DFT results

TiC in Fm-3m, solute Cd atoms, element-rich limits at μ_i = μ_i(pure element) or where a vacancy formation energy reaches zero, other compounds neglected | r2SCAN (remark: this method missed its lab check) | equilibrium activation energy of diffusion by C vacancies, from its most stable site (Ti-rich) 3.07 eV | equilibrium activation energy of diffusion by C vacancies, from its most stable site (C-rich) 3.87 eV